| crystal | symmetry | system | theory | remark | result |
|---|---|---|---|---|---|
| wurtzite InN | P63mc | Na substituting for In, 1 in 24 | GGA-PBEsol | doubtful: the moment doesn't fit the electron count, so bands are partly filled on this k-mesh | cell spin magnetic moment 1.51 Bohr magnetons; maximum local spin moment 0.244 Bohr magnetons |
| tetragonal AgGaS2 | - | N_S defect, 1-in-16 replacement | DFT-LDA | doubtful | cell spin magnetic moment 0.000 Bohr magnetons; maximum local spin moment 0.000 Bohr magnetons |
| monoclinic Mg2 O3 V1 | C2/m | Mg_V[0] defect, supercell of 48 atoms | GGA-PBEsol | - | cell spin magnetic moment 1 Bohr magnetons; maximum local spin moment 1.985 Bohr magnetons |
| BaTaRhO6 | P312 | Cl substituting for O, 16.7% Cl | GGA-PBEsol | - | cell spin magnetic moment 1 Bohr magnetons; maximum local spin moment 0.490 Bohr magnetons |
| rhombohedral Sc2 Se3 | R-3 | Hf_Sc defect (site 3 of 3), 1-in-16 replacement | SCAN+rVV10 | doubtful | cell spin magnetic moment 0.958 Bohr magnetons |
| monoclinic Eu1 Mo1 O4 | C2/c | S_O defect, 1-in-16 replacement | GGA-PBEsol | - | cell spin magnetic moment 28 Bohr magnetons; maximum local spin moment 6.525 Bohr magnetons |
| rhombohedral I6 In1 Na2 Y1 | R3 | V_Na[0] defect (site 2 of 2), supercell of 30 atoms | MS2 | - | cell spin magnetic moment 1 Bohr magnetons; maximum local spin moment 0.331 Bohr magnetons |
| trigonal Al3 As3 Ga1 P1 | P3m1 | V_Al[0] defect (next to 4 As), supercell of 32 atoms | TASK | doubtful: the moment doesn't fit the electron count, so bands are partly filled on this k-mesh | cell spin magnetic moment 1.106 Bohr magnetons; maximum local spin moment 0.264 Bohr magnetons |